Calculated properties

* Cl$_{3}$In$_{2}$K (Immm): PBEsol volume per atom 30.8 A^3/atom
* Cd$_{3}$O$_{8}$Sc$_{2}$Sn (Cm), [001] axis strained by +3%, remaining dimensions unchanged: r2SCAN harmonic average of the effective mass of holes over crystal directions 4.089 mₑ, stress along the uniaxial loading direction (positive for tension) 5.471 GPa
* Pb2Ga2Te5 (Cm): SevenNet-l3i5 (machine-learned potential) volume per atom 36.2 A^3/atom
* FeS$_{5}$Th$_{2}$ (C2/c), alternating spin-up and spin-down (001) planes: PBEsol volume per atom 20.4 A^3/atom
* SnSiC2 (R3m): PBEsol elastic tensor component C$_{13}$ 65.35 GPa, elastic tensor component C$_{33}$ 401.6 GPa, elastic tensor component C$_{44}$ 99.54 GPa
* CdS (cadmium monosulfide) (P6$_{3}$mc), -1.5% uniaxial deformation along [0001]: PBEsol average transverse strain 0.478 %
* ordered Hf$_{0.25}$Zr$_{0.75}$Se$_{2}$ (P-4m2): HSE06@PBE calculated bandgap energy 1.26 eV
* PbS$_{2}$Ta (P6$_{3}$/mmc): PET-OMAD-S (machine-learned potential) volume per atom 21.3 A^3/atom
* PtSe$_{4}$Sn, freestanding sheet: PBE ionization energy 5.51 eV
* ordered Hf$_{0.5}$Zr$_{0.5}$Se$_{2}$ (C2/m): HSE06@PBE (remark: doubtful: the step to a band edge, which was taken from another method's bands, may not hold here) calculated minimum direct band gap 0.944 eV
* Li2Ag2Sn2Sb3As (Fmm2), -1.6% biaxial strain in the (100) plane: PBE volume per atom 26.8 A^3/atom
* cubic molybdenum monocarbide: PW91 volume per atom 10.4 A^3/atom